{"formula": "cubic mercuric fluoride", "xc": "r²SCAN", "remark": "without LO-TO splitting", "highest Γ-point phonon frequency [cm⁻¹]": 245}